Relaxed structures from a DFT study of the ligand transfer F* + AlCl(CH3)2 → CH3* + AlFCl(CH3), which hands CH3 to a top Ti atom (originally bonded to 4 O and 2 F) on fluorinated anatase TiO2(101), with 10.3 F per nm²

They can include metastable forms and reference structures, such as a clean host or a free molecule. Learned potentials proposed many of the starting structures, and made any amorphous part.

A slab (AlC2ClF24H6O84Ti48), relaxed in r2SCAN+rVV10 with the first 42 atoms held:
166
Lattice="11.3252 0 0 0 10.2475 0 0 0 32.5" pbc="T T F"
F 3.767 3.546 6.002
F 7.538 3.544 6.002
F 11.314 3.545 6
F 1.879 8.669 6.002
F 5.65 8.667 6.001
F 9.429 8.669 6.001
F 3.764 1.224 7.089
F 7.542 1.224 7.09
F 11.317 1.224 7.089
F 1.877 6.347 7.089
F 5.652 6.347 7.089
F 9.429 6.348 7.089
Ti 3.766 3.128 7.697
Ti 7.542 3.128 7.697
Ti 11.317 3.127 7.695
Ti 1.878 8.25 7.697
Ti 5.652 8.25 7.697
Ti 9.428 8.251 7.696
O 1.878 3.411 7.979
O 5.653 3.412 7.982
O 9.428 3.411 7.98
O 3.765 8.535 7.982
O 7.541 8.535 7.98
O 11.316 8.536 7.98
O 3.765 4.921 8.495
O 7.541 4.921 8.493
O 11.316 4.92 8.493
O 1.878 10.044 8.495
O 5.653 10.044 8.493
O 9.428 10.045 8.494
Ti 3.766 0.142 8.724
Ti 7.541 0.141 8.724
Ti 11.317 0.142 8.724
Ti 1.879 5.265 8.725
Ti 5.654 5.265 8.725
Ti 9.43 5.266 8.725
O 3.767 1.957 9.402
O 7.542 1.957 9.403
O 11.316 1.958 9.403
O 1.879 7.081 9.402
O 5.655 7.081 9.403
O 9.43 7.081 9.403
O 1.878 4.926 10.569
O 5.654 4.925 10.569
O 9.429 4.925 10.569
O 3.766 10.05 10.569
O 7.541 10.049 10.569
O 11.316 10.049 10.57
Ti 3.766 1.678 11.264
Ti 7.542 1.683 11.266
Ti 11.318 1.677 11.264
Ti 1.879 6.803 11.265
Ti 5.655 6.803 11.265
Ti 9.432 6.802 11.265
O 1.879 2.027 11.464
O 5.654 2.028 11.464
O 9.429 2.027 11.464
O 3.766 7.152 11.463
O 7.542 7.152 11.463
O 11.316 7.153 11.464
O 3.766 3.504 12.034
O 7.541 3.504 12.034
O 11.316 3.503 12.034
O 1.879 8.628 12.035
O 5.655 8.628 12.033
O 9.429 8.628 12.037
Ti 1.878 3.857 12.221
Ti 5.651 3.857 12.219
Ti 9.43 3.856 12.22
Ti 3.767 8.98 12.22
Ti 7.544 8.984 12.206
Ti 11.318 8.982 12.225
O 3.767 0.591 12.907
O 7.543 0.59 12.909
O 11.315 0.592 12.909
O 1.879 5.716 12.906
O 5.652 5.715 12.906
O 9.431 5.713 12.906
O 1.878 3.561 14.099
O 5.655 3.56 14.099
O 9.429 3.557 14.1
O 3.77 8.682 14.099
O 7.539 8.681 14.097
O 11.317 8.685 14.103
Ti 3.765 0.293 14.774
Ti 7.542 0.299 14.778
Ti 11.318 0.29 14.777
Ti 1.879 5.416 14.773
Ti 5.65 5.416 14.773
Ti 9.434 5.414 14.772
O 1.878 0.648 14.971
O 5.655 0.648 14.975
O 9.429 0.649 14.976
O 3.766 5.776 14.967
O 7.541 5.773 14.962
O 11.317 5.771 14.972
O 3.766 2.121 15.546
O 11.316 2.122 15.549
O 9.428 7.245 15.538
O 7.541 2.119 15.554
O 1.878 7.244 15.555
O 5.657 7.243 15.555
Ti 5.651 2.467 15.745
Ti 9.432 2.467 15.75
Ti 3.762 7.592 15.747
Ti 7.542 7.595 15.703
Ti 1.877 2.465 15.751
Ti 11.314 7.588 15.755
O 1.884 4.354 16.43
O 5.649 4.355 16.429
O 9.429 4.357 16.432
O 3.76 9.479 16.429
O 7.547 9.466 16.431
O 11.314 9.478 16.44
O 1.878 2.202 17.615
O 5.648 2.205 17.616
O 9.437 2.205 17.621
O 3.769 7.328 17.616
O 7.564 7.301 17.609
O 11.296 7.32 17.617
Ti 1.877 4.047 18.259
Ti 5.642 4.04 18.259
Ti 9.445 4.04 18.262
Ti 3.761 9.167 18.26
Ti 7.542 9.201 18.27
Ti 11.317 9.152 18.266
O 3.766 4.384 18.507
O 7.542 4.411 18.476
O 11.315 4.391 18.496
O 1.88 9.516 18.503
O 5.647 9.522 18.488
O 9.432 9.489 18.54
O 7.545 0.757 19.017
O 11.313 0.757 19.049
O 1.881 5.886 19.032
O 5.653 5.882 19.044
O 3.766 0.766 19.051
O 9.43 5.879 19.085
Ti 7.54 6.208 19.185
Ti 5.641 1.049 19.324
Ti 9.441 1.046 19.34
Ti 1.874 1.05 19.333
Ti 3.759 6.175 19.33
Ti 11.318 6.167 19.371
F 1.871 2.957 19.91
F 5.676 2.955 19.913
F 9.409 2.962 19.912
F 0.068 8.052 19.919
F 3.771 8.075 19.914
F 7.454 8.079 19.882
F 1.877 0.634 21.027
F 5.676 0.621 21.018
F 9.411 0.671 21.038
F 0.053 5.645 21.029
F 3.762 5.739 21.022
F 7.51 5.794 21.036
H 5.853 8.17 22.226
Cl 9.379 7.817 22.409
Al 7.717 6.509 22.758
H 5.173 6.723 23.015
C 6.001 7.434 23.021
H 9.043 4.439 23.397
H 7.32 4.193 23.786
C 8.146 4.907 23.809
H 6.007 7.962 23.977
H 8.342 5.182 24.847

A slab (AlC2ClF24H6O84Ti48), relaxed in r2SCAN+rVV10 with the first 42 atoms held:
166
Lattice="11.3252 0 0 0 10.2475 0 0 0 32.5" pbc="T T F"
F 3.767 3.546 6.002
F 7.538 3.544 6.002
F 11.314 3.545 6
F 1.879 8.669 6.002
F 5.65 8.667 6.001
F 9.429 8.669 6.001
F 3.764 1.224 7.089
F 7.542 1.224 7.09
F 11.317 1.224 7.089
F 1.877 6.347 7.089
F 5.652 6.347 7.089
F 9.429 6.348 7.089
Ti 3.766 3.128 7.697
Ti 7.542 3.128 7.697
Ti 11.317 3.127 7.695
Ti 1.878 8.25 7.697
Ti 5.652 8.25 7.697
Ti 9.428 8.251 7.696
O 1.878 3.411 7.979
O 5.653 3.412 7.982
O 9.428 3.411 7.98
O 3.765 8.535 7.982
O 7.541 8.535 7.98
O 11.316 8.536 7.98
O 3.765 4.921 8.495
O 7.541 4.921 8.493
O 11.316 4.92 8.493
O 1.878 10.044 8.495
O 5.653 10.044 8.493
O 9.428 10.045 8.494
Ti 3.766 0.142 8.724
Ti 7.541 0.141 8.724
Ti 11.317 0.142 8.724
Ti 1.879 5.265 8.725
Ti 5.654 5.265 8.725
Ti 9.43 5.266 8.725
O 3.767 1.957 9.402
O 7.542 1.957 9.403
O 11.316 1.958 9.403
O 1.879 7.081 9.402
O 5.655 7.081 9.403
O 9.43 7.081 9.403
O 1.878 4.926 10.569
O 5.654 4.925 10.569
O 9.428 4.925 10.568
O 3.767 10.049 10.568
O 7.54 10.049 10.569
O 11.316 10.05 10.569
Ti 3.765 1.679 11.264
Ti 7.542 1.683 11.266
Ti 11.317 1.677 11.263
Ti 1.878 6.802 11.265
Ti 5.653 6.803 11.265
Ti 9.431 6.801 11.265
O 1.878 2.027 11.464
O 5.654 2.027 11.465
O 9.429 2.027 11.464
O 3.766 7.152 11.463
O 7.542 7.152 11.463
O 11.316 7.153 11.464
O 3.766 3.504 12.033
O 7.541 3.504 12.033
O 11.316 3.504 12.033
O 1.878 8.628 12.034
O 5.654 8.628 12.032
O 9.428 8.628 12.035
Ti 1.878 3.856 12.223
Ti 5.652 3.856 12.219
Ti 9.431 3.855 12.222
Ti 3.765 8.98 12.22
Ti 7.542 8.983 12.208
Ti 11.317 8.981 12.226
O 3.766 0.591 12.906
O 7.542 0.59 12.909
O 11.315 0.592 12.909
O 1.878 5.716 12.906
O 5.652 5.715 12.906
O 9.431 5.713 12.905
O 1.878 3.561 14.097
O 5.655 3.559 14.098
O 9.428 3.558 14.098
O 3.769 8.682 14.098
O 7.538 8.681 14.096
O 11.317 8.686 14.101
Ti 3.764 0.292 14.773
Ti 7.542 0.301 14.778
Ti 11.317 0.289 14.776
Ti 1.878 5.416 14.773
Ti 5.65 5.416 14.773
Ti 9.433 5.413 14.773
O 1.877 0.647 14.971
O 5.654 0.647 14.974
O 9.429 0.648 14.977
O 3.765 5.776 14.967
O 7.541 5.772 14.963
O 11.317 5.769 14.973
O 3.765 2.121 15.545
O 11.316 2.122 15.548
O 9.428 7.245 15.536
O 7.541 2.119 15.552
O 1.877 7.244 15.555
O 5.656 7.243 15.555
Ti 5.649 2.466 15.744
Ti 3.763 7.591 15.747
Ti 7.544 7.595 15.705
Ti 1.877 2.465 15.753
Ti 9.432 2.466 15.754
Ti 11.315 7.586 15.76
O 1.883 4.354 16.429
O 5.646 4.356 16.428
O 9.428 4.356 16.432
O 3.759 9.479 16.428
O 7.547 9.466 16.43
O 11.314 9.477 16.439
O 1.877 2.201 17.614
O 5.647 2.205 17.613
O 9.438 2.204 17.62
O 3.767 7.328 17.615
O 7.567 7.301 17.608
O 11.293 7.319 17.616
Ti 1.875 4.049 18.259
Ti 5.641 4.043 18.258
Ti 9.443 4.04 18.264
Ti 3.761 9.168 18.259
Ti 7.542 9.199 18.268
Ti 11.318 9.152 18.267
O 3.764 4.383 18.508
O 7.541 4.412 18.474
O 11.313 4.39 18.498
O 1.879 9.516 18.501
O 5.647 9.523 18.485
O 9.432 9.487 18.541
O 3.764 0.766 19.047
O 7.545 0.757 19.017
O 11.313 0.756 19.05
O 1.878 5.886 19.031
O 5.651 5.883 19.038
O 9.43 5.876 19.091
Ti 7.537 6.209 19.191
Ti 1.874 1.049 19.334
Ti 5.642 1.049 19.322
Ti 9.44 1.043 19.344
Ti 3.756 6.175 19.33
Ti 11.314 6.164 19.38
F 1.869 2.956 19.909
F 5.677 2.956 19.909
F 9.407 2.96 19.912
F 0.072 8.049 19.919
F 3.77 8.076 19.912
F 7.449 8.08 19.879
F 1.881 0.631 21.027
F 5.673 0.622 21.014
F 9.414 0.665 21.039
F 0.063 5.636 21.034
F 3.763 5.739 21.022
F 7.496 5.796 21.032
H 5.839 8.159 22.219
Cl 9.378 7.817 22.387
Al 7.715 6.511 22.767
C 6.009 7.446 23.03
H 5.173 6.745 23.068
H 9.046 4.417 23.336
H 7.336 4.184 23.769
C 8.166 4.894 23.776
H 6.033 8.007 23.967
H 8.396 5.146 24.814

A slab (AlC2ClF24H6O84Ti48), relaxed in r2SCAN+rVV10 with the first 42 atoms held:
166
Lattice="11.3252 0 0 0 10.2475 0 0 0 32.5" pbc="T T F"
F 3.767 3.546 6.002
F 7.538 3.544 6.002
F 11.314 3.545 6
F 1.879 8.669 6.002
F 5.65 8.667 6.001
F 9.429 8.669 6.001
F 3.764 1.224 7.089
F 7.542 1.224 7.09
F 11.317 1.224 7.089
F 1.877 6.347 7.089
F 5.652 6.347 7.089
F 9.429 6.348 7.089
Ti 3.766 3.128 7.697
Ti 7.542 3.128 7.697
Ti 11.317 3.127 7.695
Ti 1.878 8.25 7.697
Ti 5.652 8.25 7.697
Ti 9.428 8.251 7.696
O 1.878 3.411 7.979
O 5.653 3.412 7.982
O 9.428 3.411 7.98
O 3.765 8.535 7.982
O 7.541 8.535 7.98
O 11.316 8.536 7.98
O 3.765 4.921 8.495
O 7.541 4.921 8.493
O 11.316 4.92 8.493
O 1.878 10.044 8.495
O 5.653 10.044 8.493
O 9.428 10.045 8.494
Ti 3.766 0.142 8.724
Ti 7.541 0.141 8.724
Ti 11.317 0.142 8.724
Ti 1.879 5.265 8.725
Ti 5.654 5.265 8.725
Ti 9.43 5.266 8.725
O 3.767 1.957 9.402
O 7.542 1.957 9.403
O 11.316 1.958 9.403
O 1.879 7.081 9.402
O 5.655 7.081 9.403
O 9.43 7.081 9.403
O 1.877 4.926 10.569
O 5.654 4.926 10.569
O 9.429 4.925 10.569
O 3.766 10.05 10.569
O 7.541 10.049 10.569
O 11.315 10.05 10.57
Ti 3.765 1.678 11.264
Ti 7.542 1.683 11.266
Ti 11.317 1.677 11.263
Ti 1.878 6.802 11.265
Ti 5.653 6.802 11.264
Ti 9.43 6.802 11.265
O 1.879 2.027 11.464
O 5.654 2.028 11.464
O 9.429 2.027 11.463
O 3.766 7.152 11.463
O 7.542 7.152 11.463
O 11.317 7.152 11.465
O 3.766 3.504 12.033
O 7.541 3.504 12.033
O 11.316 3.504 12.034
O 1.879 8.628 12.036
O 5.655 8.628 12.033
O 9.429 8.627 12.036
Ti 1.878 3.856 12.222
Ti 5.652 3.857 12.22
Ti 9.431 3.856 12.22
Ti 3.766 8.98 12.22
Ti 7.542 8.983 12.206
Ti 11.317 8.98 12.224
O 3.766 0.591 12.907
O 7.543 0.591 12.909
O 11.315 0.592 12.909
O 1.879 5.716 12.907
O 5.653 5.715 12.907
O 9.431 5.713 12.906
O 1.878 3.56 14.099
O 5.654 3.559 14.099
O 9.428 3.557 14.1
O 3.768 8.682 14.099
O 7.539 8.681 14.096
O 11.317 8.686 14.102
Ti 3.764 0.292 14.773
Ti 7.541 0.301 14.778
Ti 11.317 0.289 14.775
Ti 1.877 5.417 14.773
Ti 5.65 5.415 14.774
Ti 9.433 5.413 14.773
O 1.878 0.648 14.971
O 5.654 0.647 14.975
O 9.429 0.648 14.976
O 3.766 5.776 14.968
O 7.541 5.773 14.962
O 11.317 5.77 14.972
O 3.766 2.12 15.547
O 11.316 2.122 15.549
O 9.428 7.244 15.538
O 7.541 2.119 15.554
O 1.877 7.244 15.555
O 5.656 7.243 15.555
Ti 5.65 2.466 15.747
Ti 9.434 2.467 15.75
Ti 3.765 7.591 15.748
Ti 7.544 7.596 15.701
Ti 1.878 2.465 15.75
Ti 11.316 7.587 15.757
O 1.883 4.353 16.43
O 5.648 4.355 16.429
O 9.429 4.356 16.433
O 3.76 9.478 16.429
O 7.548 9.466 16.431
O 11.315 9.477 16.44
O 1.876 2.201 17.615
O 5.648 2.204 17.616
O 9.439 2.204 17.621
O 3.768 7.328 17.616
O 7.566 7.301 17.607
O 11.296 7.32 17.617
Ti 1.876 4.046 18.258
Ti 5.642 4.042 18.26
Ti 9.445 4.037 18.262
Ti 3.761 9.168 18.259
Ti 7.542 9.2 18.269
Ti 11.318 9.152 18.266
O 3.765 4.383 18.508
O 7.542 4.411 18.475
O 11.314 4.389 18.499
O 1.879 9.515 18.503
O 5.648 9.522 18.488
O 9.432 9.489 18.54
O 7.545 0.756 19.02
O 1.88 5.885 19.033
O 5.652 5.882 19.038
O 3.765 0.764 19.05
O 11.313 0.756 19.051
O 9.43 5.878 19.088
Ti 7.539 6.209 19.182
Ti 1.873 1.049 19.335
Ti 5.64 1.049 19.324
Ti 9.44 1.044 19.344
Ti 3.755 6.175 19.329
Ti 11.315 6.165 19.374
F 1.87 2.955 19.911
F 5.679 2.956 19.912
F 9.408 2.96 19.914
F 0.066 8.051 19.92
F 3.771 8.075 19.913
F 7.456 8.079 19.88
F 1.88 0.631 21.028
F 5.672 0.623 21.018
F 9.413 0.667 21.04
F 0.056 5.642 21.032
F 3.765 5.74 21.022
F 7.499 5.795 21.033
H 5.85 8.17 22.215
Cl 9.379 7.802 22.416
Al 7.707 6.504 22.755
C 6.003 7.451 23.024
H 5.165 6.752 23.052
H 9.003 4.402 23.362
H 7.279 4.182 23.755
C 8.116 4.882 23.784
H 6.034 8.002 23.967
H 8.322 5.14 24.825

A slab (AlC2ClF24H6O84Ti48), relaxed in r2SCAN+rVV10 with the first 42 atoms held:
166
Lattice="11.3252 0 0 0 10.2475 0 0 0 32.5" pbc="T T F"
F 3.767 3.546 6.002
F 7.538 3.544 6.002
F 11.314 3.545 6
F 1.879 8.669 6.002
F 5.65 8.667 6.001
F 9.429 8.669 6.001
F 3.764 1.224 7.089
F 7.542 1.224 7.09
F 11.317 1.224 7.089
F 1.877 6.347 7.089
F 5.652 6.347 7.089
F 9.429 6.348 7.089
Ti 3.766 3.128 7.697
Ti 7.542 3.128 7.697
Ti 11.317 3.127 7.695
Ti 1.878 8.25 7.697
Ti 5.652 8.25 7.697
Ti 9.428 8.251 7.696
O 1.878 3.411 7.979
O 5.653 3.412 7.982
O 9.428 3.411 7.98
O 3.765 8.535 7.982
O 7.541 8.535 7.98
O 11.316 8.536 7.98
O 3.765 4.921 8.495
O 7.541 4.921 8.493
O 11.316 4.92 8.493
O 1.878 10.044 8.495
O 5.653 10.044 8.493
O 9.428 10.045 8.494
Ti 3.766 0.142 8.724
Ti 7.541 0.141 8.724
Ti 11.317 0.142 8.724
Ti 1.879 5.265 8.725
Ti 5.654 5.265 8.725
Ti 9.43 5.266 8.725
O 3.767 1.957 9.402
O 7.542 1.957 9.403
O 11.316 1.958 9.403
O 1.879 7.081 9.402
O 5.655 7.081 9.403
O 9.43 7.081 9.403
O 1.878 4.925 10.569
O 5.654 4.925 10.569
O 9.428 4.925 10.569
O 3.767 10.049 10.569
O 7.541 10.048 10.569
O 11.316 10.049 10.569
Ti 3.766 1.677 11.264
Ti 7.541 1.683 11.266
Ti 11.317 1.678 11.264
Ti 1.879 6.802 11.265
Ti 5.652 6.802 11.265
Ti 9.43 6.802 11.265
O 1.879 2.027 11.464
O 5.653 2.028 11.464
O 9.429 2.027 11.464
O 3.766 7.152 11.463
O 7.542 7.152 11.463
O 11.316 7.152 11.464
O 3.766 3.504 12.034
O 7.541 3.504 12.033
O 11.316 3.504 12.034
O 1.879 8.628 12.035
O 5.654 8.627 12.035
O 9.428 8.628 12.034
Ti 1.879 3.856 12.222
Ti 5.652 3.856 12.22
Ti 9.43 3.856 12.22
Ti 3.766 8.98 12.222
Ti 7.541 8.983 12.207
Ti 11.317 8.981 12.221
O 3.767 0.591 12.908
O 7.54 0.59 12.909
O 11.316 0.591 12.907
O 1.879 5.715 12.907
O 5.652 5.714 12.907
O 9.431 5.714 12.907
O 1.878 3.56 14.099
O 5.655 3.559 14.1
O 9.428 3.558 14.099
O 3.767 8.683 14.101
O 7.541 8.68 14.097
O 11.315 8.683 14.1
Ti 3.765 0.29 14.774
Ti 7.541 0.301 14.777
Ti 11.318 0.292 14.774
Ti 1.879 5.415 14.773
Ti 5.65 5.414 14.774
Ti 9.433 5.414 14.773
O 1.879 0.647 14.971
O 5.653 0.647 14.976
O 9.429 0.647 14.973
O 3.766 5.773 14.971
O 7.541 5.773 14.965
O 11.317 5.773 14.97
O 3.766 2.121 15.547
O 11.317 2.121 15.548
O 5.655 7.244 15.548
O 9.427 7.243 15.55
O 7.541 2.119 15.553
O 1.879 7.244 15.552
Ti 5.649 2.466 15.747
Ti 9.432 2.464 15.747
Ti 7.541 7.596 15.704
Ti 11.318 7.59 15.748
Ti 1.879 2.464 15.751
Ti 3.765 7.589 15.753
O 1.881 4.352 16.431
O 5.649 4.355 16.433
O 9.434 4.352 16.43
O 3.763 9.478 16.435
O 7.543 9.469 16.43
O 11.318 9.479 16.434
O 1.88 2.198 17.616
O 5.646 2.202 17.618
O 9.433 2.2 17.616
O 3.774 7.323 17.618
O 7.537 7.307 17.61
O 11.313 7.325 17.615
Ti 1.882 4.04 18.259
Ti 5.643 4.035 18.262
Ti 9.44 4.038 18.259
Ti 3.763 9.158 18.263
Ti 7.54 9.197 18.267
Ti 11.319 9.164 18.263
O 3.769 4.382 18.51
O 7.54 4.405 18.472
O 11.318 4.379 18.504
O 1.878 9.507 18.513
O 5.65 9.507 18.508
O 9.431 9.506 18.512
O 7.54 0.756 19.024
O 11.315 0.76 19.049
O 1.878 5.884 19.03
O 9.431 5.883 19.033
O 3.766 0.759 19.053
O 5.656 5.877 19.075
Ti 7.54 6.206 19.189
Ti 1.88 1.046 19.34
Ti 5.642 1.044 19.336
Ti 9.438 1.047 19.334
Ti 11.323 6.169 19.325
Ti 3.762 6.166 19.355
F 1.879 2.95 19.913
F 5.68 2.95 19.914
F 9.407 2.955 19.912
F 3.764 8.064 19.92
F 7.535 8.075 19.895
F 11.321 8.067 19.915
F 1.874 0.624 21.032
F 5.671 0.626 21.027
F 9.409 0.634 21.028
F 3.71 5.711 21.03
F 11.312 5.731 21.017
F 7.603 5.77 21.016
H 9.92 7.532 22.281
H 8.449 8.518 22.503
H 9.633 4.173 22.736
Al 7.899 6.044 22.857
C 9.017 7.665 22.88
H 8.019 3.501 23.095
C 8.717 4.312 23.315
Cl 5.887 6.346 23.483
H 9.319 7.879 23.907
H 8.965 4.283 24.378

A slab (AlC2ClF24H6O84Ti48), relaxed in r2SCAN+rVV10 with the first 42 atoms held:
166
Lattice="11.3252 0 0 0 10.2475 0 0 0 32.5" pbc="T T F"
F 3.767 3.546 6.002
F 7.538 3.544 6.002
F 11.314 3.545 6
F 1.879 8.669 6.002
F 5.65 8.667 6.001
F 9.429 8.669 6.001
F 3.764 1.224 7.089
F 7.542 1.224 7.09
F 11.317 1.224 7.089
F 1.877 6.347 7.089
F 5.652 6.347 7.089
F 9.429 6.348 7.089
Ti 3.766 3.128 7.697
Ti 7.542 3.128 7.697
Ti 11.317 3.127 7.695
Ti 1.878 8.25 7.697
Ti 5.652 8.25 7.697
Ti 9.428 8.251 7.696
O 1.878 3.411 7.979
O 5.653 3.412 7.982
O 9.428 3.411 7.98
O 3.765 8.535 7.982
O 7.541 8.535 7.98
O 11.316 8.536 7.98
O 3.765 4.921 8.495
O 7.541 4.921 8.493
O 11.316 4.92 8.493
O 1.878 10.044 8.495
O 5.653 10.044 8.493
O 9.428 10.045 8.494
Ti 3.766 0.142 8.724
Ti 7.541 0.141 8.724
Ti 11.317 0.142 8.724
Ti 1.879 5.265 8.725
Ti 5.654 5.265 8.725
Ti 9.43 5.266 8.725
O 3.767 1.957 9.402
O 7.542 1.957 9.403
O 11.316 1.958 9.403
O 1.879 7.081 9.402
O 5.655 7.081 9.403
O 9.43 7.081 9.403
O 1.878 4.926 10.57
O 5.654 4.925 10.57
O 9.428 4.925 10.569
O 3.767 10.049 10.57
O 7.54 10.049 10.569
O 11.316 10.049 10.569
Ti 3.766 1.678 11.264
Ti 7.541 1.684 11.266
Ti 11.317 1.678 11.264
Ti 1.879 6.802 11.265
Ti 5.652 6.802 11.265
Ti 9.43 6.802 11.265
O 1.879 2.028 11.464
O 5.653 2.028 11.464
O 9.429 2.028 11.464
O 3.766 7.152 11.463
O 7.541 7.152 11.463
O 11.316 7.152 11.464
O 3.766 3.504 12.036
O 7.541 3.504 12.035
O 11.316 3.503 12.035
O 1.879 8.627 12.037
O 5.654 8.627 12.036
O 9.428 8.627 12.035
Ti 1.879 3.856 12.221
Ti 5.652 3.857 12.22
Ti 9.431 3.856 12.219
Ti 3.766 8.981 12.221
Ti 7.541 8.984 12.204
Ti 11.317 8.981 12.219
O 3.767 0.591 12.908
O 7.54 0.59 12.909
O 11.316 0.591 12.908
O 1.879 5.715 12.908
O 5.651 5.714 12.908
O 9.431 5.714 12.907
O 1.878 3.56 14.101
O 5.655 3.558 14.102
O 9.428 3.558 14.1
O 3.767 8.684 14.102
O 7.541 8.68 14.097
O 11.315 8.683 14.101
Ti 3.765 0.289 14.774
Ti 7.54 0.302 14.776
Ti 11.317 0.292 14.773
Ti 1.879 5.415 14.773
Ti 5.648 5.413 14.774
Ti 9.433 5.414 14.773
O 1.879 0.648 14.972
O 5.653 0.648 14.976
O 9.429 0.648 14.972
O 3.765 5.773 14.972
O 7.541 5.773 14.964
O 11.317 5.774 14.971
O 3.766 2.121 15.549
O 11.317 2.121 15.55
O 5.655 7.244 15.549
O 7.54 2.118 15.555
O 1.879 7.244 15.554
O 9.427 7.243 15.551
Ti 5.649 2.466 15.747
Ti 9.433 2.465 15.745
Ti 7.541 7.597 15.697
Ti 11.319 7.591 15.746
Ti 1.879 2.464 15.75
Ti 3.765 7.589 15.752
O 1.88 4.353 16.434
O 5.647 4.355 16.435
O 9.435 4.353 16.43
O 3.763 9.478 16.437
O 7.542 9.468 16.43
O 11.318 9.479 16.435
O 1.881 2.198 17.618
O 5.645 2.201 17.621
O 9.434 2.201 17.618
O 3.773 7.323 17.621
O 7.536 7.305 17.609
O 11.314 7.325 17.618
Ti 1.882 4.038 18.26
Ti 5.641 4.033 18.263
Ti 9.44 4.038 18.258
Ti 3.763 9.157 18.263
Ti 7.54 9.199 18.265
Ti 11.319 9.165 18.262
O 3.768 4.383 18.512
O 7.54 4.407 18.471
O 11.317 4.38 18.507
O 1.879 9.509 18.512
O 5.65 9.508 18.508
O 9.43 9.506 18.512
O 7.541 0.756 19.021
O 11.315 0.76 19.05
O 1.878 5.883 19.036
O 9.43 5.884 19.034
O 3.767 0.758 19.059
O 5.656 5.876 19.077
Ti 7.54 6.208 19.175
Ti 1.879 1.046 19.341
Ti 5.641 1.044 19.336
Ti 9.438 1.048 19.33
Ti 11.323 6.171 19.321
Ti 3.762 6.168 19.353
F 1.878 2.949 19.916
F 5.681 2.949 19.918
F 9.404 2.957 19.914
F 3.764 8.065 19.922
F 7.535 8.074 19.894
F 11.321 8.07 19.916
F 1.871 0.623 21.033
F 5.682 0.622 21.028
F 9.408 0.635 21.027
F 3.718 5.718 21.032
F 11.302 5.741 21.019
F 7.604 5.772 21.02
H 9.905 7.587 22.261
H 8.4 8.536 22.471
H 9.737 4.269 22.769
Al 7.91 6.06 22.833
C 8.999 7.71 22.857
H 8.131 3.537 23.067
C 8.799 4.364 23.319
Cl 5.915 6.312 23.518
H 9.284 7.928 23.888
H 9.003 4.349 24.39
